Calculated properties

## am-InGaZnO$_4$, Ga atom (bonded to 5 O; 3.60 Å from the defect) at an O vacancy (charge 0; the missing O was bonded to 1 In, 1 Ga and 2 Zn; nearest metals Ga at 1.5 Å, Zn at 1.7 Å, In at 2.3 Å, Zn at 2.6 Å and Zn at 3.3 Å)
r2SCAN meta-GGA results
remark: such values missed their lab check; a learned potential made the glass
C_Q(⁷¹Ga): 15.4 MHz
η$_Q$: 0.55

## ordered Ge$_{0.25}$Si$_{0.75}$ (P$\bar{4}$m2), substitutional Cd impurity at the Si site (CdSi), ordered alloy, Wyckoff 2g, site coordination 2 Si + 2 Ge, d$_{avg}$ = 2.38 Å
HSE06 hybrid DFT results
remark: this charge state isn't settled
distance between Cd and its nearest neighbor Si in the +1 charge state: 2.48 angstrom
Cd displacement from the ideal lattice site, charge state +1: 0.12 angstrom

## h-BN-like Al$_{0.67}$Sc$_{0.33}$N with 8.33% B substitution on the cation sublattice, layers constrained to be planar, zero external stress, random alloy modelled by one Al$_{28}$Sc$_{16}$B$_4$N$_{48}$ SQS
r2SCAN+rVV10 results
effective coordination number of aluminum: 4.1
d$_{mean}$(Al), bond length: 1.944 angstrom
effective coordination number of scandium: 4.6
d$_{mean}$(Sc), bond length: 2.107 angstrom
effective coordination number of boron: 2.7
d$_{mean}$(B), bond length: 1.497 angstrom

## neutral Ca atom interacting with a neutral Zn atom in vacuum, lowest state found, E(AB) − E(A) − E(B)
scalar-relativistic CCSD(T) results
remark: not checked against measurements
E$_{int}$ at R = 2.8 Å: 0.437 eV
E$_{int}$ at R = 3 Å: 0.214 eV
E$_{int}$ at R = 3.25 Å: 0.071 eV

## Zr-doped wurtzite AlN with Zr on 6.25% of cation sites and charge-compensating vacancies on 2.08% of cation sites, (0001) layer biaxially strained by +2%, one Al$_{44}$Zr$_3$N$_{48}$ quasirandom cell, no configurational averaging
DFT (PBEsol) results
remark: the same calculation in r2SCAN+rVV10 missed its lab check
thickness-mode electromechanical coupling coefficient kt²: 20.0 %

## SiOCH model surface of methylated a-SiO$_2$ (2.8 Si-CH$_3$/nm², 1.4 OH/nm²), reaction O-H* + Mo(PhEt)2 → O-Mo(PhEt)(PhEt·H)* (Mo(PhEt)2 = bis(ethylbenzene)molybdenum), surface cell area 1.45 nm², p = 10 Pa
transition-state theory on HSE06-D3(BJ)//r2SCAN+rVV10 results
remark: r2SCAN+rVV10 missed its lab check on sticking probabilities; a lower path may exist; one patch of a glass that a learned potential made; the saddle may be that of another motion; the slab may have a lower form
Arrhenius activation energy of the reaction from the adsorbed state at 250 °C: 1.54 eV
log10 of the surface reaction rate constant relative to the adsorbed state, k in s⁻¹, T = 250 °C: -1.9
log10 of the backward rate constant (s⁻¹) at 250 °C: 4.0
log10 of the forward turnover frequency in s⁻¹ at 250 °C, neglecting the reverse reaction: -7.8

## substrate-free SnO$_2$ film (tetragonal rutile, P42/mnm) with (100) orientation and 4 layers of cations, before adsorption
r2SCAN+rVV10 results
remark: not checked against measurements
ECoN in cation layer 1 from the surface (mean of both sides): 4.9
ECoN in cation layer 2 from the surface (mean of both sides): 6.0

## neutral B atom interacting with a neutral W atom in vacuum, lowest-lying state found, unrestricted orbitals
scalar-relativistic r2SCAN results
net unpaired electron count at an internuclear distance of 0.45 Å: 1
net unpaired electron count at an internuclear distance of 0.5 Å: 1
net unpaired electron count at an internuclear distance of 0.6 Å: 1
net unpaired electron count at an internuclear distance of 0.7 Å: 1
net unpaired electron count at an internuclear distance of 0.8 Å: 3
net unpaired electron count at an internuclear distance of 0.9 Å: 3

## amorphous In-Ga-Zn oxide (In:Ga:Zn = 10:1:1), O atom (bonded to 4 In; 3.75 Å from the defect) at an O vacancy (charge +2; the missing O was bonded to 4 In; nearest metals In at 2.3 Å, In at 2.4 Å, In at 2.4 Å, In at 2.8 Å and In at 3.4 Å)
r2SCAN meta-GGA results
remark: not checked against measurements; a learned potential made the glass; without the cell's charged background, about 0.2 eV higher per unit of positive charge; with the core hole its sign may differ
initial-state ΔBE(O 1s) vs. the O mean in the defect-free film: -0.28 eV
initial-state O 1s core-level binding energy shift relative to the same atom in the defect-free structure: -0.24 eV

## the reaction Rh(hfac)* → Rh(CF3C(O)CC(CF3)O)* + H* on Rh(211), hfac: hexafluoroacetylacetonate
harmonic transition-state theory on optB88-vdW//rev-vdW-DF2 results
remark: the same calculation in rev-vdW-DF2 missed its lab check on barriers
log10 k$_{fwd}$ (s⁻¹) at 200 °C: 2.3
log10 k$_{fwd}$ (s⁻¹) at 300 °C: 4.2
log10 k$_{fwd}$ (s⁻¹) at 400 °C: 5.5
log10 of the reverse rate coefficient in s⁻¹ per surface site at 300 °C, for unit coverages of the reacting species: 3.2

## F⁻ coordination to aqueous [VF(H$_2$O)$_5$]²⁺ forming [VF$_2$(H$_2$O)$_4$]⁺ and releasing H$_2$O
PBE0-D3(BJ)/SMD//B3LYP-D4 with no outer waters results
remark: the same calculation in ωB97M-V/SMD missed its lab check; the method's mean absolute error on like measurements is 8.8 log units
log stability constant (log₁₀ K) at 25 °C: 21.8

## 2H-tungsten diselenide, substitutional C impurity at the W site (CW)
r2SCAN+rVV10 results
remark: the spin is unsure
number of unpaired spins in charge state +1: 1
number of unpaired spins in charge state -1: 1
number of unpaired spins in charge state -2: 0.0
C local moment for q = +1 (PAW sphere): 0.01 Bohr magnetons
C local moment for q = -1 (PAW sphere): 0.01 Bohr magnetons

## gaseous SiMe(OMe), name: methoxo(methyl)silicon
ωB97M-V//ωB97X-D3(BJ) results
E(cation, optimized) − E(cation, neutral geometry): -0.45 eV

## c-boron nitride, Zn interstitial defect (Zn$_{\mathrm{i}}$), q = +2
DFT (PBEsol) results
remark: from a small supercell, whose images affect the defect strongly
Zn–N interatomic distance (2 closest N neighbours): 1.74 angstrom
Zn–N bond-stretching force constant (2 nearest N neighbours): 27.2 eV/Å²
interatomic distance r(Zn–N) to the 3rd through 4th closest N atoms: 1.91 angstrom
k$_{stretch}$(Zn–N) for the 3rd–4th nearest N: 10.9 eV/Å²
shortest Zn–B interatomic distance: 2.00 angstrom
k$_{stretch}$(Zn–B) for the nearest B: 10.1 eV/Å²

## reaction Mo((CH3)3CNH2)((CH3)3CN)(NH2)* → Mo((CH3)3CN)(NH2)* + (CH3)3CNH2* on Mo/N-terminated β-Mo2N(001)
harmonic transition-state theory on optB88-vdW//rev-vdW-DF2 results
remark: the same calculation in rev-vdW-DF2 missed its lab check on barriers; the saddle is mainly another motion than the bond's breaking
log10 k$_{fwd}$ (s⁻¹) at 200 °C: 9.2
log10 k$_{fwd}$ (s⁻¹) at 300 °C: 10.1
log10 k$_{fwd}$ (s⁻¹) at 400 °C: 10.7

## Ta2 cluster adsorbed on the clean ($\bar{1}$11) surface of monoclinic HfO$_2$, lowest total energy among the structures sampled, no cluster-surface reaction
HSE06+D3(BJ)//r2SCAN+rVV10 results
remark: the same calculation in r2SCAN+rVV10 missed its lab check; rests on an intact structure that is metastable against reacting with the surface
energy gain per atom on clustering of isolated adatoms (positive if clustering is favorable): 1.28 eV
detachment energy of one atom to an isolated adatom: 2.55 eV
per-atom atomisation energy of the adsorbed cluster into gas-phase atoms, leaving the clean slab: 4.65 eV